Computed values

crystal; space group; case; method; remark; result
Al2CO (aluminium monoxycarbide); No. 187; neutral C vacancy, supercell size: 32 atoms; DFT (r2SCAN); doubtful: the moment doesn't fit the electron count, so bands are partly filled on this k-mesh; "total spin moment per cell 1.125 μ_B; maximum site-projected spin moment 0.091 μ_B"
CdGeI6; No. 149; -; PBE+D3(BJ); -; "lattice parameter a 7.060 Å; c 6.816 Å; mass per unit volume 5.342 g/cm³; average nearest-neighbor distance ⟨d_NN⟩ 2.815 Å; mean interlayer d-spacing 6.816 Å"
Ga3As2Sb; No. 156; (11-20)-oriented surface, 4.1 Å thick; MACE-MPA-0 (machine-learned potential); -; surface energy σ 0.43 J m⁻²
SnCdPSb; No. 160; (11-20)-oriented surface, 4.4 Å thick; DFT-PBE; -; "average nearest-neighbor distance ⟨d_NN⟩ 2.558 Å; slab thickness between the outermost nuclei 2.739 Å; minimum distance between any two atoms 2.457 Å"